formula; symmetry; functional; theoretical band gap with spin-orbit coupling [eV]
Pt9PdTa2; P4/mmm, tetragonal; DFT-r2SCAN; 0.00